formula; case; method; remark; result
cation-deficient wurtzite Al₀.₆₇Sc₀.₃₃N with 6.25% of cation sites vacant to compensate Ti on 18.8% of cation sites; fully relaxed, single Al₂₀Sc₁₆Ti₉N₄₈ SQS; r2SCAN+rVV10; -; "effective coordination of Al atoms 4.0; mean bond length at Al sites 1.926 Å; effective coordination of Sc atoms 4.6; mean bond length at Sc sites 2.118 Å; effective coordination of Ti atoms 4.4; mean bond length at Ti sites 1.969 Å"
Ni(dmap) adsorbed on Al/Ni-terminated NiAl(110); dmap: 1-dimethylamino-2-propoxide; rev-vdW-DF2; -; "total net Bader charge summed over the adsorbate atoms -0.92 e; work function change upon adsorption at one adsorbate per 0.94 nm² -1.47 eV; highest harmonic vibrational frequency of the adsorbate 3039 cm⁻¹"
a-InGaZnO₄; "O atom (bonded to 1 In, 1 Ga and 1 Zn; 3.72 Å from the defect) at interstitial H (charge +1; as a hydroxyl; nearest metals Ga at 2.4 Å, Ga at 2.6 Å, In at 2.7 Å, In at 2.8 Å and In at 2.8 Å)"; r²SCAN; "such values missed their lab check; a learned potential made the glass"; "¹⁷O NMR quadrupolar coupling parameter C_Q 4.62 MHz; quadrupolar asymmetry 0.65"
an isolated pair of neutral Na and Pt atoms; lowest electronic state found, spin-unrestricted; scalar-relativistic r2SCAN; -; "twice the total spin projection (2S_z) at 1.3 Å 1; twice the total spin projection (2S_z) at 1.4 Å 1; twice the total spin projection (2S_z) at 1.5 Å 1; twice the total spin projection (2S_z) at 1.6 Å 1; twice the total spin projection (2S_z) at 1.8 Å 1; twice the total spin projection (2S_z) at 2 Å 1"